Calculated properties

1. NbTe3 (Cmcm, orthorhombic): BEEF-vdW volume 28 Å³/atom
2. CoMoGe (Pnma, orthorhombic): SevenNet-l3i5 (machine-learned potential) volume 13 Å³/atom
3. LiBiSi2O6 (R3): HSE06 hybrid DFT volume 9 Å³/atom
4. WGe2 (Pnma): r2SCAN meta-GGA volume 16 Å³/atom
5. Ta7In (Cmmm), at 3 GPa: DFT (PBEsol) volume 18 Å³/atom
6. Ni4PdCo3 (Cm, monoclinic): EAM (force field) volume 12 Å³/atom
7. FePd7 (Fm-3m): r2SCAN meta-GGA volume 15 Å³/atom
8. CS2 (Pa-3), at 2 GPa: rVV10 volume 22 Å³/atom